{"compound": "BHI⁺ formation from gas-phase BH2I (e⁻ + BH2I → BHI⁺ + H + 2e⁻)", "method": "ωB97M-V//ωB97X-D3(BJ)", "remark": "not checked against measurements", "E_th (thermochemical, 0 K) [eV]": 11.68}
{"compound": "quartz (silica)", "space_group": "P3_221, No. 154", "system": "O-site C complexed with Cu in an interstitial position (C_O–Cu_i), charge 0, spin 1/2, about C1 symmetry, nucleus: Cu with 1 C at 1.82 Å and 1 O at 1.94 Å, part of the defect, 1.82 Å from the atom with the most spin", "method": "DD-PBE0 on HSE06 geometries", "remark": "transition-metal guests' couplings missed their lab check; the orbital term is left out, and may be large", "⁶³Cu anisotropic hyperfine constant b (A∥ = a + 2b) [MHz]": -44.6}
{"compound": "gaseous Si(O)H(OH)⁻", "system": "doublet, anion of: hydrido(hydroxo)oxosilicon", "method": "ωB97X-D3(BJ)", "zero-point energy E_ZP [eV]": 0.653, "lowest harmonic vibrational frequency [cm⁻¹]": 216, "highest harmonic frequency ω_max [cm⁻¹]": 3867}
{"compound": "N–O bond cleavage (NO* → N* + O*) on Si-terminated C49-TiSi2(021) in the a < c < b axis setting", "method": "harmonic transition-state theory on rev-vdW-DF2", "remark": "this method missed its lab check on barriers; the surface itself rearranges", "log10 of the forward rate constant in s⁻¹ at 200 °C": 12.7, "log10 of the forward rate constant in s⁻¹ at 300 °C": 12.8, "log10 of the forward rate constant in s⁻¹ at 400 °C": 12.9, "log10 of the backward rate constant in site⁻¹ s⁻¹ at 300 °C and unit coverages": -16.5}
{"compound": "oxygen vacancy in amorphous In–Ga–Zn–O (In:Ga:Zn = 1:3:2)", "system": "S1 (168-atom structural model)", "method": "HSE06 + transition-state theory with r2SCAN prefactors", "remark": "a learned potential made the glass; not checked against measurements; corrected for the glass's own relaxation", "common logarithm of the defect's diffusion coefficient in cm² s⁻¹, charge state +2, 100 °C": -23.5, "common logarithm of the defect's diffusion coefficient in cm² s⁻¹, charge state +2, 200 °C": -18.8, "common logarithm of the defect's diffusion coefficient in cm² s⁻¹, charge state +2, 300 °C": -15.8, "common logarithm of the defect's diffusion coefficient in cm² s⁻¹, charge state +2, 400 °C": -13.7}
{"compound": "Ag", "space_group": "Fm-3m", "system": "intrinsic stacking fault on (111), under 2% compressive biaxial strain in the plane", "method": "PBEsol on r2SCAN geometries", "remark": "not checked against measurements", "fault energy per unit area [mJ/m²]": 19.6}
{"compound": "an isolated pair of neutral N and Sr atoms", "system": "lowest electronic state found, head-on collision, by centre-of-mass energy", "method": "scalar-relativistic ωB97M-V", "remark": "not checked against measurements", "r_min at 1 eV [Å]": 1.586, "r_min at 3 eV [Å]": 1.471, "r_min at 10 eV [Å]": 1.272, "r_min at 30 eV [Å]": 1.065, "r_min at 100 eV [Å]": 0.837, "r_min at 300 eV [Å]": 0.625}
{"compound": "gas-phase reaction Y(EtCp)3 → Y(EtCp)2 + EtCp", "method": "a collision-limit estimate on PBE0-D3(BJ)", "remark": "not checked against measurements", "log₁₀ of the upper-bound high-pressure-limit rate coefficient in s⁻¹ at 200 °C": -20.9, "log₁₀ of the upper-bound high-pressure-limit rate coefficient in s⁻¹ at 300 °C": -13.5, "log₁₀ of the upper-bound high-pressure-limit rate coefficient in s⁻¹ at 400 °C": -8.4}
{"compound": "e + AsS → As+ + S- + e (ion-pair production, gas phase)", "method": "PBE0-D3(BJ)//ωB97X-D3(BJ)", "remark": "not checked against measurements; an atom's spin-orbit lowering may be too small", "E_th (thermochemical, 0 K) [eV]": 11.75}
{"compound": "gaseous In(C5Me5)Me", "system": "name: methyl(pentamethylcyclopentadienyl)indium", "method": "ωB97M-V//ωB97X-D3(BJ)", "cation relaxation energy (E_relaxed − E_neutral geometry) [eV]": -0.76}
{"compound": "single Sc atom on freestanding pristine monolayer 1H-NbS2", "method": "RPBE on rev-vdW-DF2 geometries", "remark": "not checked against measurements", "E_b for penetration through the sheet, from the landing site [eV]": 3.60}
{"compound": "perovskite compound SrHfO3", "system": "epitaxial (110) film, 0% in-plane biaxial strain, P-1 symmetry", "method": "PBEsol", "remark": "not checked against measurements", "theoretical E_g [eV]": 4.17}
{"compound": "the reaction AlCl2* → AlCl* + Cl* on Mo(321)", "method": "r2SCAN+rVV10//rev-vdW-DF2", "remark": "this method puts whole depositions too far uphill", "energy of reaction with all species adsorbed separately [eV]": -0.92}
{"compound": "Ru(0001) (clean surface)", "system": "reaction Ta(NMe2)5 → Ta(NMe2)4* + NMe2* (Ta(NMe2)5 = pentakis(dimethylamido)tantalum) at a full inhibitor layer of butanethiol (bound by BuSH → C4H9S* + ½ H2; 5.7 per nm²), less one molecule per cell,, lateral cell area: 1.57 nm²", "method": "r2SCAN+rVV10", "remark": "not checked against measurements; from a constrained structure, not a true saddle", "ΔE_TS (vs. separated reactants) [eV]": 5.79, "ΔE‡ (from the adsorbed state) [eV]": 6.48, "ΔE_TS, inhibited minus uninhibited surface, each at its best site [eV]": 8.11}
{"compound": "amorphous multicomponent oxide with In, Ga and Zn cations in a mole ratio of 3:1:2", "system": "O atom (bonded to 2 In and 2 Zn at 1.98 to 2.43 Å), non-defective cell, melt-quench realization 6", "method": "r2SCAN with semicore states", "remark": "such values missed their lab check; a learned potential made the glass", "C_Q (e²qQ/h) of ¹⁷O [MHz]": 3.82}
{"compound": "anatase TiO2 with 2 Lu for Ti and 1 O vacancy in 8 formula units", "system": "lowest arrangement found, stress-free, space group P1", "method": "r2SCAN+rVV10", "remark": "not checked against measurements; the anatase cell is probably only metastable; the anatase cell is partly reconstructed", "average bond length at the Ti sites [Å]": 1.899, "shortest Ti bond length [Å]": 1.726, "effective CN of Ti atoms": 4.9, "maximum titanium offset with respect to its site in the ideal structure [Å]": 0.71, "average bond length at the Lu sites [Å]": 2.199, "shortest Lu bond length [Å]": 2.080}
{"compound": "Σ39 (752)[-111] symmetric tilt grain boundary in bcc Nb", "method": "RPBE", "remark": "the same calculation in r2SCAN missed its lab check", "GBE (grain boundary energy) [J/m^2]": 1.062}
{"compound": "CuCl adsorbed on Al-terminated θ-CuAl2(001) precovered with 2.7 Al per nm²", "system": "1.46 nm² cell", "method": "rev-vdW-DF2", "remark": "the surface itself rearranges; an adsorbed state may be short-lived", "sum of net atomic Bader charges over the adsorbate [e]": -1.95, "change in work function due to adsorption [eV]": 0.14, "highest adsorbate normal-mode frequency (harmonic approximation) [cm⁻¹]": 275}
{"compound": "SiBCN (amorphous, 8 at% H, model formula Si28B24N54C8H10)", "system": "one H2O molecule, lowest-energy site in one cell, centered 1.89 Å from the nearest atom of the pristine glass, shortest contact O–B 1.59 Å", "method": "r2SCAN+rVV10", "remark": "not checked against measurements; the glass is a bond-switching model; for the intact gas, which may also react with the glass", "gas insertion energy E_ins (w.r.t. the free gas, negative for binding) [eV]": -0.76, "zero-point energy correction to the solution energy [eV]": 0.14}
{"compound": "diffusion of As along the fcc Cu Σ5 (310)[001] symmetric tilt GB", "method": "RPBE", "remark": "the same calculation in r2SCAN missed its lab check", "E_m(As_Cu–V_Cu) along [001] [eV]": 0.56, "E_m(As_Cu–V_Cu) along [1-30] [eV]": 0.82, "diffusion barrier of the As interstitial or interstitialcy along [001] [eV]": 0.44, "diffusion barrier of the As interstitial or interstitialcy along [1-30] [eV]": 0.74}
{"compound": "native copper oxide modeled as Cu2O(100) with 5.6 bridging OH nm⁻²", "system": "reaction HfCl4 → HfCl3* + Cl* at a full inhibitor layer of acetylacetone (enol) (bound by Hacac + OH* → C5H7O2* + H2O; 2.8 per nm²), A = 1.43 nm², P = 10 Pa", "method": "transition-state theory on r2SCAN+rVV10", "remark": "not checked against measurements; from a constrained structure, not a true saddle; in the adsorbed product the ligand only bridges to the surface; the product can fall back, so it assumes a further step that takes 1 s; the top may be a constrained point on the way into the layer; with estimated vibrations", "log10 of the net turnover frequency in s⁻¹ at 150 °C, neglecting competing reactions": -0.7, "log10 of the net turnover frequency in s⁻¹ at 250 °C, neglecting competing reactions": -2.4, "log10 of the net turnover frequency in s⁻¹ at 350 °C, neglecting competing reactions": -4.0}
{"compound": "reaction H3PO4 + SiF2(OH)(OSiF3) → SiF3(OP(O)(OH)2) + SiF2(OH)2 in aqueous solution", "system": "in pure water, 1 M undissociated molecules, continuum solvation only", "method": "ωB97M-V/C-PCM//B3LYP-D4", "remark": "checked against only a few measurements", "ΔG at 25 °C [kJ mol⁻¹]": 14.8}
{"compound": "amorphous Si3N4 with 4.3 F and 4.3 NH per nm²", "system": "reaction N-H* + MoF6 → N-MoF5* + HF, 1.16 nm² cell", "method": "HSE06-D3(BJ)//r2SCAN+rVV10", "remark": "r2SCAN+rVV10 missed its lab check on barriers; its edge-sharing tetrahedra may be unusually reactive; one patch of a glass that a learned potential made; the slab has a lower form", "ΔE‡ (from the adsorbed state) [eV]": 0.86, "ΔE_TS (vs. separated reactants) [eV]": 0.46}
{"compound": "Ir(111) slab with a p(2×2) array of O adatoms in threefold fcc positions (¼ monolayer)", "system": "C atom (bonded to 3 H and Si; one of 2 alike) of intact adsorbed SiMe2(NMe2)2, adsorbate coverage of 0.98 per nm²", "method": "r2SCAN ΔSCF on r2SCAN+rVV10 geometries", "remark": "its lab check passed, but had no case like this", "C 1s core-level binding energy (CLBE, Fermi-level reference, aligned to one measured peak) [eV]": 284.18}
{"compound": "the reaction AlH(CH3)* → Al(CH3)* + H* on Al/Ni-terminated NiAl(110)", "method": "RPBE//rev-vdW-DF2", "remark": "this method puts whole depositions too far uphill", "energy of reaction with all species adsorbed separately [eV]": -0.11}
{"compound": "single O atom inserted into amorphous W2N", "system": "one structural model, bottleneck (highest saddle) of the easiest percolating pathway, distances to W: 1.94, 1.97, 1.99 Å", "method": "r2SCAN", "remark": "a learned potential made the glass", "O Bader charge [e]": -1.19, "approximate V̄_O per atom [Å^3]": 14.2, "largest shift in a host atom's position (one tungsten atom) [Å]": 0.45}
{"compound": "hydroxylated monoclinic HfO2 (-111) facet with 2.3 terminal OH and 2.3 μ-OH groups per nm²", "system": "Hf atom (bonded to O and 11 C, and to O of the surface) of intact adsorbed Hf(MeCp)2Me(OMe), adsorbate coverage of 0.76 per nm²", "method": "r2SCAN ΔSCF on r2SCAN+rVV10 geometries", "remark": "its lab check passed, but had no case like this; its calibration, in a metal, may not carry over; less sure for a transition metal in a compound", "Hf 4f7/2 binding energy (referenced to the vacuum level of the adsorbate-free surface, calibrated to one measured line) [eV]": 21.06}
{"compound": "amorphous Ta4N with one added Ru atom", "system": "initially placed in the largest voids and relaxed, averaged over sites", "method": "r2SCAN", "remark": "this method missed its lab check; a learned potential made the glass; single hops understate the barrier to diffusion", "E_m of the easiest single hop [eV]": 1.94, "solution energy at the transition state of the lowest-barrier hop (bulk Ru reference) [eV]": 1.23}
{"compound": "the reaction CO* → C* + O* on Si-terminated CoSi2(111)", "method": "harmonic transition-state theory on rev-vdW-DF2", "remark": "this method missed its lab check on barriers; the surface itself rearranges; a much lower path may exist", "log10 of the forward rate constant in s⁻¹ at 200 °C": -10.5, "log10 of the forward rate constant in s⁻¹ at 300 °C": -6.6, "log10 of the forward rate constant in s⁻¹ at 400 °C": -3.9, "log10 of the backward rate constant in site⁻¹ s⁻¹ at 300 °C and unit coverages": 7.0, "log10 of the reactive sticking probability at 300 °C": -9.7}
{"compound": "gas-phase reaction BMe → B + Me", "method": "ωB97M-V//PBE0-D3(BJ)", "remark": "not checked against measurements", "bond dissociation enthalpy, ΔH_298 [kJ mol⁻¹]": 398.4, "reaction Gibbs free energy at 298 K and 1 bar [kJ mol⁻¹]": 361, "reaction Gibbs free energy at 500 K and 1 bar [kJ mol⁻¹]": 335, "reaction Gibbs free energy at 700 K and 1 bar [kJ mol⁻¹]": 309}
{"compound": "GaP", "space_group": "F-43m", "system": "In on Ga's site at the coherent twin boundary on (111), a rotation twin, charge 0", "method": "r2SCAN (VASP)", "QTAIM charge of In in the site adjacent to the fault plane [e]": 0.9, "minimum In–P separation for the site nearest the fault plane [Å]": 2.505, "In off-site displacement (site nearest the fault plane) [Å]": 0.01, "Bader charge of In far from the fault [e]": 0.9, "d_min(In–P) far from the fault [Å]": 2.503, "In off-site displacement (far from the fault plane) [Å]": 0.00}
{"compound": "Os (osmium)", "space_group": "P6_3/mmc, No. 194", "system": "suspended (0001)-oriented film, 4.97 nm in thickness,, 23 monolayers", "method": "r2SCAN", "N(E_F) [states/(eV atom)]": 0.666}